Computed values

tetragonal ordered Ba0.5Sr0.5TiO3 [I4mm], biaxial ε_∥ = -1%, (100) plane by rigid-ion Morse (force field) -> atomic volume 12 Å^3/atom
monoclinic NbTaO5 [P2/m] by PBE (remark: doubtful) -> m_h* (harmonic average over directions) 5.438 mₑ
monoclinic ZrTa2CN2 [Pm] by LDA -> density of electronic states g(E) within roughly 0.2 eV on either side of the Fermi level 0.452 states/eV per atom
monoclinic ordered Hf0.5Zr0.5NbS4 [C2/m] by PET-OMAD-S (machine-learned potential) -> atomic volume 20 Å^3/atom
rutile TiO2 [P42/mnm] by GFN1-xTB (tight binding) -> lowest optical-branch frequency at the BZ center (negative for an imaginary mode) -175.9 cm^-1
ordered W0.5Mo0.5Te2, 2D form, uniaxially strained by -2% along a shortest lattice vector by PBE -> WF 4.3 eV
cubic HfO2 [Fm-3m] by MS2 -> m_e* 0.83 mₑ
wurtzite GaN [P63mc] by RPBE+D3 -> calculated E_g^dir 1.660 eV [experiment: band gap 3.39 eV (300 K)]
Ge2PBr, 2D form, biaxial in-plane strain ε = +2% by LDA -> calculated band gap 1.0 eV
orthorhombic Sn [Cmmm] by WC -> density of electronic states g(E) within roughly 0.2 eV on either side of the Fermi level 0.547 states/eV per atom, average v_F 13.59 10⁵ m/s
orthorhombic Ta3HfSi4 [Pmm2] by PBE -> density of electronic states g(E) within roughly 0.2 eV on either side of the Fermi level 0.459 states/eV per atom
rhombohedral ordered RuGe0.25Si0.75 [R3] by RPBE -> formation energy per atom -0.5 eV/atom
rock-salt LaN, +3% (001) biaxial strain, out-of-plane dimension fixed by PBEsol+SOC -> calculated band gap 0.0 eV
trigonal GaBaGeH [P3m1], biaxial ε_∥ = +4.5%, (11-20) plane by r2SCAN (remark: without LO-TO splitting) -> maximum zone-center phonon frequency (no LO-TO splitting) 1109 cm^-1
trigonal SnMn5La3O14 [P321] by PBE+U -> highest spin magnetic moment among all atomic sites 4.170 Bohr magnetons
triclinic LaB2O4Cl [P-1], at 8 GPa by HSE06@PBE -> calculated E_g^dir 7.923 eV